Computed values

Q: What does DFT (r2SCAN) give for Sc6C2Bi3 in I4/mmm?
A: The plasma energy ħω_p is 1.72 eV, the √⟨v_F²⟩ is 2.53 ×10⁵ m/s, the λ × ρ0 is 45.5 ×10⁻¹⁶ Ω m², the smallest intraband plasma frequency is 0.77 eV, the maximum Drude plasma frequency is 2.04 eV and the resistivity × MFP along the best axis is 33.2 ×10⁻¹⁶ Ω m².

Task: estimate the DFT (r2SCAN) result for CuAuO2 in P63/mmc.
Answer: magnitude of the spin contribution to the copper magnetic moment in the presence of SOC 0.90 μ_B, magnitude of the spin contribution to the oxygen magnetic moment in the presence of SOC 0.36 μ_B and total spin magnetic moment with spin-orbit coupling 1.68 μB per formula unit

Task: estimate the r2SCAN + SOC result for La2SiO5 in C2/c.
Answer: hole-band spin splitting 0.00 meV, linear spin-splitting coefficient for holes 0.00 eV Å, conduction-electron spin splitting 0.00 meV and conduction-band spin-splitting coefficient α 0.00 eV Å

Task: estimate the DFT (r2SCAN) result for Ni5Zn2Ga in I4/mmm.
Answer: reflectance at 450 nm 48 %, reflectance at 550 nm 59 %, reflectance at 633 nm 64 % and reflectance at 650 nm 65 %

Task: estimate the DFT (r2SCAN) result for CaLa3Rh2Si6 in P6/mmm.
Answer: nearest-neighbour Si–Si distance 2.38 Å, NN Rh–Si separation 2.39 Å, NN Ca–Si separation 3.22 Å and NN La–Rh separation 3.23 Å

Task: estimate the DFT (r2SCAN) result for CaMgPt2Ga2 in P-3m1.
Answer: reflectance dip wavelength 410 nm and reflectance at the local minimum of the reflection spectrum 34 %

Q: What does DFT (r2SCAN) give for Tb3Si2O6Cl5 in C2/m?
A: The incompressibility K is 57.2 GPa.

Task: estimate the r2SCAN+rVV10 result for PtSn5Se4 in I4/mmm.
Answer: 400–700 nm absorption cross section per volume of a sphere in water in the small-particle limit 13 μm²/μm³ and 700–1350 nm absorption cross section per volume of a sphere in water in the small-particle limit 3.6 μm²/μm³

Q: What does DFT (r2SCAN) give for ScZnGaGe in Pmmm?
A: The real part of the dielectric function at 633 nm is -12 and the imaginary part of the dielectric constant at a wavelength of 633 nm is 29.

Q: What does DFT (r2SCAN) give for Ca2FePt4Ge3 in P-4m2?
A: The volume is 18 Å³ per atom.

Task: estimate the DFT (r2SCAN) result for CsPaH2F8 in P-3.
Answer: number of electrons in occupied 5p states per Cs atom 6.0, band center ε_5p − E_VBM of occupied Cs states -3.97 eV, number of electrons in occupied 6d states per Pa atom 1.3, band center ε_6d − E_VBM of occupied Pa states -2.21 eV, number of electrons in occupied 5f states per Pa atom 1.4 and band center ε_5f − E_VBM of occupied Pa states -1.30 eV

Task: estimate the DFT (r2SCAN) result for Y2NiGaGe5 in Amm2 (remark: metallic, and in good metals electrons carry most of the heat).
Answer: electronic heat conductivity λe at 300 K by the Wiedemann–Franz–Lorenz law 16 W m-1 K-1, bulk/shear modulus ratio 1.60, longitudinal wave velocity 5.03 km/s, S-wave velocity VS 2.94 km/s, mean sound velocity vm 3.26 km/s, characteristic Debye temperature Θ 363 K and κ_min 0.85 W m-1 K-1